Task: estimate the rev-vdW-DF2 result for Nb2S3Te (P3m1) (remark: doubtful).
Answer: DOS within ~0.4 eV of EF 0.759 states/eV per atom

Task: estimate the r²SCAN+D3(BJ) result for a sheet of ScSbTe3.
Answer: heat of formation -0.70 eV atom⁻¹

Task: estimate the PBE+D3(BJ) result for a freestanding sheet of Ga₂SeS (bilayer, 0° twist, Se atop S).
Answer: a 3.689 angstrom, mean NN distance 2.419 angstrom, distance between the outermost atomic planes 13.24 angstrom and interlayer separation d (center to center) 8.486 angstrom

Task: estimate the r²SCAN result for a freestanding sheet of GeSb₂Te₄ (180°-twisted bilayer with Te directly above non-interfacial Te) (remark: doubtful).
Answer: CBM depth below vacuum 4.11 eV

Task: estimate the GGA-PBEsol result for a freestanding sheet of NbS₂ (bilayer, 180° twist, S above a hollow site).
Answer: DOS within ~0.2 eV of EF 0.822 states/eV per atom

Q: What does GGA-PBE give for Sc₂TaNbO₈ (Cmmm) (2:2 superlattice)?
A: The electron effective mass m* is 0.99 mₑ.

Q: What does r²SCAN give for TaO₂F (P4/mmm) (remark: doubtful: it includes the strain energy of another functional's geometry)?
A: The heat of formation is -3.11 eV atom⁻¹.

Q: What does rev-vdW-DF2 give for Zr2Br3Cl3 (P-62m)?
A: The cell volume per atom is 28.8 Å³ per atom.

Task: estimate the SevenNet-l3i5 (machine-learned potential) result for H₂Cd₂O₂BrCl (P3m1) (2:2 superlattice).
Answer: cell volume per atom 16.6 Å³ per atom

Task: estimate the optB88-vdW result for Th2N2BrCl (P4mm) (1 + 1 superlattice).
Answer: cell volume per atom 20.5 Å³ per atom

Q: What does WC give for MgInNb₆ (Pm-3) (1:1 superlattice) (remark: doubtful: the average over energy may be far from the value at the Fermi level itself, and can even change the other way)?
A: The DOS within ~0.4 eV of EF is 1.355 states/eV per atom.

Task: estimate the SCAN result for Mn6Zn2CN (P4/mmm).
Answer: net magnetic moment μ 1.85 μ_B/atom

Task: estimate the r²SCAN result for Au₃CuSn₂Sb₂ (P2) (2:2 superlattice).
Answer: DOS within ~0.4 eV of EF 0.387 states/eV per atom

Task: estimate the GGA-PBE result for CsSnClIBr (P4/mmm) (2:2 superlattice).
Answer: cell volume per atom 42.5 Å³ per atom

Q: What does GGA-PBE give for BaNiPdAs₂ (P2₁/m) (1:1 superlattice)?
A: The DOS within ~0.4 eV of EF is 0.685 states/eV per atom.

Q: What does HSE06@PBE give for a sheet of SnS2 (two layers, turned 180°, S over Sn)?
A: The CBM depth below vacuum is 5.07 eV.